First-principles data

At the DFT-PBEsol level, PbSrInSbO6 (space group F-43m) shows an E_f of -1.8 eV atom⁻¹.

At the LC-ωPBE level, BaAl2HfO6 (space group R-3) shows a calculated electronic band gap of 11.0 eV.

According to AM05, C6H3Cl2NO2 (space group No. 11) (under 4 GPa) has a harmonic mean of the directional hole effective masses of 3.401 mₑ.

According to DFT-HSE06, GaSe2 (space group No. 1) (ε_[100] = +2.4%, uniaxial) has a maximum distance from Se to its first-shell neighbors of 2.518 Å.